At the r2SCAN+rVV10 on rescaled r2SCAN geometries level, interstitial iodine diffusion in rhodium in Fm3̄m (along the migration path, I displaces a host Rh atom and occupies its site) (remark: not checked against measurements; the small cell strains the interstitial, raising its energy; the small cell strains the saddle, raising its energy; the barrier differs much at the rougher settings that chose the path) shows a classical energy barrier to three-dimensional migration (no ZPE) of 0.86 eV and a migration energy Em for three-dimensional diffusion including r2SCAN ZPE of 0.83 eV.